First-principles data

r2SCAN predicts that Er5Ni2Ru4Sn4Si4Te2 [I4/mmm] has a density of 8.72 g/cm³, an energy above competing phases of 27 meV/atom and a states at Fermi level of 0.41 per eV per atom. r2SCAN predicts that titanium antimonide (TiSb₂) [#140] has a density of 7.42 g/cm³, an energy above competing phases of -38 meV/atom, a cohesive energy of 3.66 eV/atom and a states at Fermi level of 0.18 per eV per atom. r2SCAN gives KInNb₂B₄O₁₂ [#7] a magnetic moment of 0.00 μB per atom. r2SCAN+rVV10 gives CsBaTa3Ru8In2Sn5 [Pmm2] (remark: the magnetic order is undecided) a magnetic moment of 0.04 μB per atom.